[rev-vdW-DF2] nitrogen interstitial in the subsurface region of TaSi2(10-12) (Si-terminated), most favorable subsurface site in the top 2.15 Å for the most weakly adsorbed atom at a coverage of 9.8 N atoms per nm² (10 per supercell), the rest left on the surface (remark: this method missed its lab check on pure metals; the layer reconstructs the surface, and other reconstructions may be lower; metastable, as a structure with a displaced host atom lies lower): energy relative to N on the surface = -0.14 eV
[rev-vdW-DF2] N absorbed interstitially below the ferromagnetic Co(0001) surface, least strongly bound atom of the N adlayer (10.5 nm⁻², 5 per cell), lowest-energy site at a depth of 2.15 to 4.3 Å, other adatoms remaining on the surface (remark: this method missed its lab check on pure metals): energy relative to N on the surface = -0.26 eV
[RPBE on rescaled rev-vdW-DF2 geometries] nitrogen interstitial in the subsurface region of Al3Ta(110) (Al-terminated), most favorable subsurface site in the top 2.15 Å for the most weakly adsorbed atom at a coverage of 4.3 N atoms per nm² (3 per supercell), the rest left on the surface (remark: the same calculation in rev-vdW-DF2 missed its lab check on pure metals): energy relative to N on the surface = 0.13 eV
[rev-vdW-DF2] N at a subsurface interstitial site of Cu(111), least strongly bound atom of the N adlayer (5.9 nm⁻², 3 per cell), lowest-energy site at a depth of 2.15 to 4.3 Å, other adatoms remaining on the surface (remark: this method missed its lab check on pure metals; this atom moved to a lower site on the surface, so it may no longer be the most weakly bound; a whole plane shifted sideways, so it may depend on the slab's size; reference state: metastable, as a structure with two adatoms bonded lies lower): energy relative to N on the surface = 0.45 eV
[BEEF-vdW on rescaled rev-vdW-DF2 geometries] subsurface interstitial N under the ferromagnetic Ni(111) surface, the most weakly bound atom of an adsorbed layer of 4.2 N atoms/nm² (2 per cell), with the others left on the surface, most stable site up to 2.15 Å deep (remark: the same calculation in rev-vdW-DF2 missed its lab check on pure metals): energy relative to N on the surface = 0.61 eV